Computed values

crystal	space group	theory	result
Cd2CsPbRbSe4	Cm	PET-OMAD-S+D3(BJ) (machine-learned potential)	formation energy -0.80 eV/atom
TiMo6	Fmmm	GAM	density of states within about 0.2 eV of the Fermi level 0.710 states/eV per atom
Fe4NbPt5	P4/mmm	HSE	density of states within about 0.2 eV of the Fermi level 0.464 states/eV per atom; spin polarisation near the Fermi level -40.31 %; largest spin moment on one atom 3.517 μB
Ga5N2P3	Imm2	HSE	formation energy -0.34 eV/atom